HSE06 predicts that WHfTe3S in Cm (remark: doubtful: it includes the strain energy of another functional's geometry) has a formation energy from the elements of -0.5 eV/atom.
HSE06 predicts that NiAgCu4Al2 in R3m, rhombohedral has a DOS near EF (about ±0.2 eV) of 0.231 states/eV per atom.
LDA predicts that Sc2PN in P4/mmm, tetragonal has a volume per atom of 14 Å³ per atom.
HSE06 predicts that the point defect In(Al)^0 (site 2 of 2) in Sc4InAl2N7 in Cm, monoclinic (42 atoms per supercell) has a calculated widest gap in the density of states around EF of 2.172 eV and a calculated occupied-unoccupied gap of 2.172 eV.
r²SCAN+D3(BJ) gives a sheet of Hf3S3Se2Te in Cm (1 layer) a formation energy from the elements of -1.5 eV/atom.
PBEsol gives the point defect Au(Ge)^0 (4-fold site) in Ba2Au5Ge3 in P-4m2, tetragonal (30-atom supercell, referenced to the pure elements) a formation energy of -0.3 eV.
PBEsol gives a (11-20)-oriented InAl4As4Sb surface in R3m, rhombohedral (6.2 Å thick) an E_vac − E_VBM of 5.2 eV.
HSE12s predicts that a (100)-oriented TiTa2NbC4 surface in I-4m2, tetragonal (6.6 Å thick) has a DOS near EF (about ±0.2 eV) of 0.254 states/eV per atom.